According to r2SCAN+rVV10, BaNbO2N [P4mm] has a volume of 14 Å³/atom.
At the r2SCAN meta-GGA level, yttrium carbodiimide [C2/m] shows a density of 3.53 g/cm³, an energy above competing phases of -217 meV/atom and a cohesive energy of 6.37 eV/atom.
At the PBEsol, fully quasi-harmonic level, tantalum phosphide [I41md] shows a mean linear thermal expansion at 300 K in the full quasi-harmonic approximation by PBEsol of 5.3 10⁻⁶/K.
At the r2SCAN+rVV10 level, Ra2SrCl6 [P-62m] shows a volume of 29 Å³/atom.
At the r2SCAN meta-GGA level, Bi4Re2O13 (bismuth rhenium oxide) [P21] (remark: without LO-TO splitting) shows a top optical phonon of 992 cm-1.
According to r2SCAN+rVV10, HgPb3 [Pm-3m] has a volume of 29 Å³/atom.
According to r2SCAN meta-GGA, C14 ReBe2 has a net moment of 0.0 μB/atom.
According to r2SCAN meta-GGA, NaMgAlF6 [Imma] has an energy of formation of -3.7 eV/atom.
According to r2SCAN+rVV10, RbSc(SO4)2 [C2/m] has a net moment of 0.0 μB/atom.
According to r2SCAN meta-GGA, ThNiC2 (thorium nickel carbide) [Amm2] has a density of 9.75 g/cm³, a cohesive energy of 6.77 eV/atom and a states at Fermi level of 0.343 per eV per atom.
According to HSE06 hybrid DFT, MgS [P63/mmc] has a computed band gap of 4.0 eV.
According to r2SCAN+rVV10 with independent particles and HSE06's gap, at long wavelengths, BaP2 (barium phosphide) [P21/c] has a long-wave birefringence by independent particles of 0.434 and a long-wave refractive index by independent particles of 3.06.
At the HSE06 hybrid DFT level, AgScMo2O8 (silver scandium molybdenum oxide) [P-3m1] shows a computed least direct gap of 4.46 eV.
According to derived from a calculation of effective masses (r2SCAN on HSE06+D3's structure, without spin-orbit coupling), YCuTe2 (yttrium copper telluride) [P63mc] has a contrast between the electrons' and the holes' directions in r2SCAN of 4.4.
According to r2SCAN+rVV10, CaPb2Cl6 (calcium lead chloride) [P-62m] has a lowest optical vibration of 25 cm⁻¹ and a top vibration frequency of 255 cm⁻¹.
According to r2SCAN meta-GGA, HfReOs intermetallic [Imma] has a volume of 17 Å³/atom.
According to DFT (PBEsol), potassium diiodoaurate [P4/mbm] has a computed least direct gap of 2.60 eV and a computed band gap with spin-orbit coupling of 2.36 eV.
At the r2SCAN meta-GGA level, LaPdPb intermetallic [P-62m] shows a plasma energy in r2SCAN of 2.16 eV, a resistivity at 300 K of a square wire 8 nm wide in r2SCAN of 50.2 μΩ cm, a phonon-limited resistivity at 77 K by Ziman's formula in r2SCAN of 11.51 μΩ cm, a rise of the phonon-limited resistivity with temperature at 300 K in r2SCAN of 0.34 % per K, a Drude lifetime of the electrons at 300 K of 19.8 fs and a ratio of the highest to the lowest resistivity by direction in r2SCAN of 1.69.
At the r2SCAN, averaged at 300 K level, SrBeO2 (strontium beryllium oxide) [R-3c] shows a mean hole mass of 4.28 mₑ.
At the HSE06 hybrid DFT level, PbGe4Se5 [P3m1] shows a computed least direct gap of 1.04 eV.
According to r2SCAN meta-GGA, GaSn2Br4Cl [I4/mcm] has a volume of 30 Å³/atom.
At the r2SCAN meta-GGA level, K2CdSnS4 [Pc] shows a volume of 29 Å³/atom.
According to r2SCAN meta-GGA, Sr4CdZnP4 (strontium cadmium zinc phosphide) [Pmm2] has a computed band gap of 0.8 eV.
According to at 0 K, r2SCAN, K4LiNb3O10 [P63mc] has a largest clamped Pockels coefficient r of 6.67 pm/V, a largest clamped n³r of 34.0 pm/V and a clamped n³r over the permittivity along the field in the best direction of 4.27 pm/V.